## a-In–Ga–Zn–O with cation ratio In:Ga:Zn = 1:4:1, O atom (bonded to 2 Ga and 1 Zn; 3.21 Å from the defect) at interstitial H (charge -1; as a hydroxyl; nearest metals Ga at 2.4 Å, Ga at 2.5 Å, In at 2.5 Å, Ga at 3.3 Å and Ga at 3.5 Å)
LAK on r2SCAN geometries results
remark: such values missed their lab check; a learned potential made the glass; the structure isn't a minimum in HSE06; metals trap two of the electrons, and in HSE06 such forms are almost never as stable as charge +1; includes a lasting rearrangement of the glass
¹⁷O quadrupole coupling C_Q (eQV_zz/h): 2.75 MHz

## ligand exchange Sn(N(CH3)2)4 + SiH2Cl2 → Sn(N(CH3)2)3Cl + SiH2ClN(CH3)2 in the gas phase
transition-state theory with Eckart tunneling on PBE0-D3(BJ)//ωB97X-D3(BJ) results
remark: not checked against measurements; part of the path wasn't followed, so the barrier may be higher; a lower saddle may exist; overstated, as the saddle lies below the reactants
log₁₀ of the rate coefficient in cm³ molecule⁻¹ s⁻¹ at 100 °C in the high-pressure limit: -15.4
log₁₀ of the rate coefficient in cm³ molecule⁻¹ s⁻¹ at 200 °C in the high-pressure limit: -15.4
log₁₀ of the rate coefficient in cm³ molecule⁻¹ s⁻¹ at 300 °C in the high-pressure limit: -15.5
log₁₀ of the rate coefficient in cm³ molecule⁻¹ s⁻¹ at 400 °C in the high-pressure limit: -15.4

## dehydrated amorphous SiO2 with strained, exposed Si sites and 1.4 free OH/nm², Cl atom (bonded to Hf, and to Si of the surface; Cl-Hf 2.69 Å, Cl-surface Si 2.26 Å) of intact adsorbed HfCp2Cl2, surface coverage 0.69 nm⁻²
r2SCAN+rVV10 results
remark: one small patch, and a learned potential made the glass; the surface is metastable, as it has a lower form
vertical distance above the highest heavy atom of the adsorbate-free surface: 1.0 Å

## bare Si(100), with buckled dimers (p(2×2)), one impact of a neutral 25 eV Ne atom, incident along the normal, on a line that passes 1.79 Å from Si at the top and 0.84 Å from Si 1.4 Å below the top, slab at 0 K, at the moment of the greatest force on the projectile
r²SCAN results
remark: not checked against measurements; one trajectory, not a mean
potential energy change ΔE_pot from the resting slab and far-off projectile: 8.48 eV